KTaO$_{3}$ (potassium tantalate) [#12], neutral O vacancy defect (site 2 of 3), 30-atom cell / r²SCAN / net spin magnetisation per cell: 2 μB